According to r2SCAN meta-GGA, Ca₅TaN₅ [Pbcm, no. 57] has a ∂Eg/∂p of 16.1 meV/GPa, a calculated ∂Eg/∂(ln V) of -1.50 eV, a calculated direct band gap deformation potential ∂Eg,dir/∂ln V of -1.13 eV and a bulk modulus of 93.3 GPa.

At the r²SCAN+U level, Cs₂CrH₄F₁₀ [P2₁/c, no. 14] shows a stiffness matrix element C46 of 0.9 GPa.